DFT results

## PbFCl-type samarium oxide chloride, (110) in-plane biaxial strain of -0.8%
DFT (PBEsol) results
magnetization M: 1.67 μ_B/atom

## V3TiO8 (space group C2/m)
HSE03 results
magnetization M: 0.25 μ_B/atom

## Pt2Fe (space group I4/mmm), cell parameters taken from FeNi2
DFT (r2SCAN) results
magnetization M: 1.12 μ_B/atom

## Ni8PdPtFe2 (space group P2/m), (001) in-plane biaxial strain of +3%
DFT-LDA results
magnetization M: 0.97 μ_B/atom

## NiFeMnO4 (space group Imma), uniaxial strain ε = +1.6% along [100]
DFT-LDA results
magnetization M: 0.14 μ_B/atom

## Pd6CoMn (space group P4/mmm)
revTPSS results
magnetization M: 0.96 μ_B/atom

## YCo4B (space group P6/mmm), spins ferromagnetic
WC results
magnetization M: 0.57 μ_B/atom
measured: YCo4B (CeCo4B type, P6/mmm): saturation moment per atom 0.442 μB (4.2 K)

## Bi4MoFeCa2 (space group P-4m2), under 6 GPa pressure
MS2 results
magnetization M: 0.38 μ_B/atom

## iron(III) phosphate (space group Cmcm), AFM stacking of FM (001) layers
DFT (PBEsol) results
magnetization M: 0.00 μ_B/atom

## GdLuO3 (space group P3m1)
DFT (r2SCAN) results
magnetization M: 1.40 μ_B/atom

## VTa2MoO8 (space group Cm), +1% (001) biaxial strain, out-of-plane dimension fixed
DFT (PBE) results
magnetization M: 0.25 μ_B/atom

## manganese(II) chromate, atomically thin sheet, cell parameters taken from FeCrO4
DFT (PBEsol) results
remark: doubtful
magnetization M: 0.83 μ_B/atom